Simulation summary

With LAK on r2SCAN geometries, we obtain for a Ga atom (bonded to 4 O; 3.58 Å from the defect) at interstitial H (charge -1; as a hydroxyl; nearest metals Ga at 2.2 Å, Ga at 2.5 Å, Zn at 2.6 Å, Zn at 2.6 Å and Zn at 2.9 Å) in a-GaZnO (Ga:Zn = 1:5) (remark: such values missed their lab check; a learned potential made the glass; it may ionize in a larger cell; metals trap two of the electrons, and in HSE06 such forms are almost never as stable as charge +1) a ⁷¹Ga quadrupolar coupling constant C_Q of -16.3 MHz. Calculations on the removal of one surface atom as GeCl(g) on Ge(111) whose top-layer Ge atoms each carry one Cl (surface unit cell of 1.25 nm²) with r2SCAN+rVV10 (remark: not checked against measurements; an upper bound) yield a minimum removal energy over the sites sampled, any ligands coming from the surface of 4.72 eV. Calculations on the bond scission of adsorbed CH2CHCHC that gives CHCHCHC* and H* on rhodium (100) with harmonic transition-state theory on RPBE//rev-vdW-DF2 yield a decadic logarithm of the forward rate coefficient in s⁻¹ at 200 °C of 9.8, a decadic logarithm of the forward rate coefficient in s⁻¹ at 300 °C of 10.4, a decadic logarithm of the forward rate coefficient in s⁻¹ at 400 °C of 10.8 and a lg(k_rev/s⁻¹) at 300 °C, site-normalised, unit coverages of 8.3. With ωB97X-D3(BJ), we obtain for the transition state of the gas-phase ligand exchange Ru(CH3)Cp(CO)2 + AlCl3 → RuCpCl(CO)2 + Al(CH3)Cl2 (singlet pathway) a forming Al–C bond length of 1.98 Å and a Mayer bond order between the bond-forming Al and C atoms of 0.94. With PBEsol ΔSCF on r2SCAN+rVV10 geometries, we obtain for a C atom (bonded to 3 H and C; one of 4 alike) of intact adsorbed Ti(OEt)4 on hydroxylated α-Al2O3(0001) surface with 15.3 bridging OH groups per nm² (0.73 nm⁻² coverage) (remark: not checked against measurements) a core-level C 1s binding-energy shift (relative to C bonded to 3 H and C in gaseous Ti(OEt)4) of -0.79 eV. Calculations on a single Ir adatom on Pt(111) under 1.5% of biaxial compression with DFT-PBEsol (remark: the same calculation in r2SCAN+rVV10 missed its lab check on metal adatoms) yield an energy of adsorption from the free atom (negative for stable adsorption) of -5.357 eV. Calculations on hydrolysis of the Si-N bond of Si(NH2)2-NH in ring Si(NH2)2NH(SiH2NH)3, a cluster model of silicon nitride, in water (associative mechanism, in pure water, 3 extra water molecules treated explicitly) with PBE0-D3(BJ)/SMD//B3LYP-D4 (remark: this method missed its lab check; in ωB97M-V/SMD it lies below a neighboring minimum, so is no barrier from that side) yield a Gibbs free energy change at 25 °C from the isolated reactants to the third transition state (transfer of hydrogen) of 31.6 kJ mol⁻¹. Calculations on the In vacancy in In1 N1 (q = -3) with r2SCAN + T-matrix (remark: not checked against measurements; the defect's scattering is probably a little low; a charged defect's resonance can depend on the cell's size; a lower structure may have been missed; this charge state may not be the stable one) yield a lowest phonon resonance frequency (sharp or broad resonance) in the scattering phase shifts of 2.4 THz.